According to GGA-PBEsol, Cr4Zn2CAs (P-3m1) has a bulk modulus of 174 GPa.

According to rev-vdW-DF2, ReSTe (P-6m2) has a formation energy of -0.05 eV/atom.

According to r2SCAN+rVV10, monoclinic Sr4Ru2CoNiSi4 (#5) has a density of states within about 0.4 eV of the Fermi level of 0.612 states/eV per atom and an energy relative to the I-42m order of 9.501 meV/atom.

At the HSE06@PBE level, orthorhombic TlPbI2Br (#47) (under an applied pressure of 2 GPa) shows a calculated smallest direct gap of 1.763 eV.

According to LDA, cubic potassium hexabromostannate(IV) (#225) (fixed K2SnCl6 cell) (remark: doubtful) has a hole mass (harmonic mean over directions) of 0.822 m_e.

At the HSE level, tetragonal Cu9In2Ge (#123) ((110) in-plane biaxial strain of -1%) shows a volume of 13.6 Å³/atom.

At the GGA-PBEsol level, tetragonal AuInGeS4 (#82) shows a hole mass (harmonic mean over directions) of 0.356 m_e.

At the MACE-MPA-0 (machine-learned potential) level, cubic Pb2ErSbO6 (#225) shows a volume of 14.7 Å³/atom.

At the GGA-PBEsol level, AgNi (P4/mmm) shows a magnetic moment of 0.15 μB/atom.

According to GGA-PBEsol, tetragonal WAlGe (#107) has a formation energy of -0.08 eV/atom.

At the rigid-ion Morse (force field) level, orthorhombic dicalcium stannate (#55) ((001) in-plane biaxial strain of +3%) shows an energy relative to the unstrained cell of 17.68 meV/atom and a mean in-plane stress, positive in tension of 6.869 GPa.

According to r²SCAN, Ca2LaPt2PdSn3 (Amm2) has a volume of 22.7 Å³/atom.

According to GGA-PBEsol, rhombohedral Ti2Mo2C3 (#166) has a formation energy of -0.40 eV/atom.

According to r2SCAN+D3(BJ), tetragonal Lu5Se4P (#139) has a formation energy of -1.87 eV/atom.

At the LDA level, tetragonal TaMnIr2 (#123) (parallel spins) shows a largest spin moment on one atom of 1.847 μB.

According to r2SCAN+D3(BJ), triclinic C12H10CuN12 (#2) ((001) in-plane biaxial strain of +1.5%) has a longest distance from H to its first shell of neighbours of 1.083 Å and a strain normal to the (001) plane of -1.196 %.